Calculated properties

With GGA-PBEsol, we obtain for PdIn (Pm-3m) ((111) in-plane biaxial strain of +2%) a wavenumber of the lowest-lying optical phonon at the Brillouin zone centre (negative if imaginary) of 124.2 cm^-1.
With GGA-PBEsol, we obtain for Pt2NiGa (P4/mmm) (under +6.75% shear between [001] and [100]) a wavenumber of the lowest-lying optical phonon at the Brillouin zone centre (negative if imaginary) of 61.87 cm^-1.
With GGA-PBEsol, we obtain for Fr2Ag3I2Br3 (C2/m) a wavenumber of the lowest-lying optical phonon at the Brillouin zone centre (negative if imaginary) of -40.08 cm^-1, a direction-averaged optical dielectric constant of 4.234 and a static refractive index n(0) averaged over directions of 2.058.
With PET-OMAD-S (machine-learned potential), we obtain for RbCdAlBr6 (P312) a wavenumber of the lowest-lying optical phonon at the Brillouin zone centre (negative if imaginary) of 30.51 cm^-1.
Calculations on Tl2Ga3P3S3 (Pm) with GGA-PBEsol yield a wavenumber of the lowest-lying optical phonon at the Brillouin zone centre (negative if imaginary) of 27.83 cm^-1.
With SOGGA, we obtain for BaRhAsO6 (P312) a wavenumber of the lowest-lying optical phonon at the Brillouin zone centre (negative if imaginary) of 90.79 cm^-1.
Calculations on Mn4GaAl (Cmmm) with GGA-PBEsol yield a wavenumber of the lowest-lying optical phonon at the Brillouin zone centre (negative if imaginary) of 200.7 cm^-1.
With GGA-PBEsol, we obtain for Ga2STe2 (Imm2) a wavenumber of the lowest-lying optical phonon at the Brillouin zone centre (negative if imaginary) of 60.37 cm^-1, an average lattice thermal conductivity at 300 K of 4.451 W m-1 K-1 and a κ_l,avg (300 K, no isotope scattering) of 4.534 W m-1 K-1.
With PET-MAD-S 1.6+D3(BJ) (machine-learned potential), we obtain for half-Heusler ScRhTe ((001) in-plane biaxial strain of +0.75%) a wavenumber of the lowest-lying optical phonon at the Brillouin zone centre (negative if imaginary) of 176.1 cm^-1.
With r²SCAN, we obtain for Sn4STe3 (R-3m) (+2% [11-20] uniaxial strain) a wavenumber of the lowest-lying optical phonon at the Brillouin zone centre (negative if imaginary) of -80.54 cm^-1.
With PET-OMat-S (machine-learned potential), we obtain for NaGeO6I (P312) a wavenumber of the lowest-lying optical phonon at the Brillouin zone centre (negative if imaginary) of 136.3 cm^-1.
With MACE-MPA-0+D3(BJ) (machine-learned potential), we obtain for Sc2SiGeS6 (R3) (at the lattice parameters of Sc2SiGeSe6) a wavenumber of the lowest-lying optical phonon at the Brillouin zone centre (negative if imaginary) of 86.59 cm^-1.
Calculations on Sr2ZrTiN4 (P4mm) with r²SCAN yield a wavenumber of the lowest-lying optical phonon at the Brillouin zone centre (negative if imaginary) of 103.4 cm^-1.
Calculations on Ca3Sb2S4Te2 (R-3m) with rVV10 yield a wavenumber of the lowest-lying optical phonon at the Brillouin zone centre (negative if imaginary) of 25.16 cm^-1.
Calculations on TaNbPd3 (Cmcm) with GGA-PBEsol yield a wavenumber of the lowest-lying optical phonon at the Brillouin zone centre (negative if imaginary) of 85.12 cm^-1.
With r²SCAN, we obtain for YMn2Ga2C (P4/mmm) (-3% strain along [100], no Poisson relaxation) a wavenumber of the lowest-lying optical phonon at the Brillouin zone centre (negative if imaginary) of 148.9 cm^-1.